DFT results

DFT-r2SCAN run on Zr₂CSb [R-3m, #166] finished: nearest neighbours (Zr–C) = 2.33 Å, nearest neighbours (Zr–Sb) = 3.05 Å